DFT results

When an H atom (neighbours Ga at 1.54 Å (which has 3 O); nearest O at 2.32 and 2.71 Å) at interstitial H (charge -1; as H on metal; nearest metals Ga at 1.5 Å, Ga at 2.6 Å, Ga at 3.4 Å, Ga at 3.4 Å and Ga at 3.5 Å) in amorphous form of Ga2O3 is calculated with LAK on r2SCAN geometries (remark: such values missed their lab check, which had only other elements; a learned potential made the glass; usually not the lowest form at this charge), the ²H NMR quadrupolar coupling parameter C_Q is 0.080 MHz and the quadrupolar asymmetry parameter ηQ is 0.06.
When an H atom (neighbours In at 1.76 Å (which has 4 O), Zn at 1.99 Å (4 O); nearest O at 2.48 and 2.52 Å; H at 2.17 Å) at an O vacancy holding two H (charge 0; as two H on metals; the missing O was bonded to 3 In and 1 Zn; nearest metals In at 2.0 Å, Zn at 2.3 Å, In at 2.5 Å, In at 2.5 Å and Zn at 2.6 Å) in a-InGaZnO (In:Ga:Zn = 2:1:3) is calculated with LAK on r2SCAN geometries (remark: such values missed their lab check, which had only other elements; a learned potential made the glass), the ²H NMR quadrupolar coupling parameter C_Q is 0.064 MHz and the quadrupolar asymmetry parameter ηQ is 0.06.
When an H atom (neighbours Zn at 1.80 Å (which has 3 O), In at 1.92 Å (4 O), Zn at 2.15 Å (4 O); nearest O at 2.60 and 2.73 Å) at an O vacancy holding one H (charge -1; as H on metal; the missing O was bonded to 2 In and 2 Zn; nearest metals Zn at 1.8 Å, In at 1.8 Å, Zn at 2.3 Å, In at 2.3 Å and Zn at 3.3 Å) in a-InZnO (In:Zn = 2:1) is calculated with LAK on r2SCAN geometries (remark: such values missed their lab check, which had only other elements; a learned potential made the glass; the structure isn't a minimum in HSE06; it may ionize in a larger cell; metals trap two of the electrons, and in HSE06 such forms are almost never as stable as charge +1), the ²H NMR quadrupolar coupling parameter C_Q is 0.050 MHz and the quadrupolar asymmetry parameter ηQ is 0.44.
We ran r2SCAN meta-GGA on an H atom (neighbours Ga at 1.62 Å (which has 3 O), In at 2.25 Å (5 O); nearest O at 2.54 and 2.78 Å) at an O vacancy holding one H (charge +1; as H on metal; the missing O was bonded to 1 In and 2 Ga; nearest metals Ga at 1.8 Å, In at 2.2 Å, Ga at 2.5 Å, Ga at 3.4 Å and Ga at 3.8 Å) in amorphous In-Ga-Zn oxide (In:Ga:Zn = 2:3:1) (remark: such values missed their lab check, which had only other elements; a learned potential made the glass) and found that its ²H NMR quadrupolar coupling parameter C_Q is 0.069 MHz and its quadrupolar asymmetry parameter ηQ is 0.19.